We ran ωB97X-D3(BJ) on gaseous NiCl2(NCMe)⁺ (doublet, cation of: (acetonitrile)dichloronickel) and found that its Hirshfeld spin population on the acetonitrile ligand is 0.03.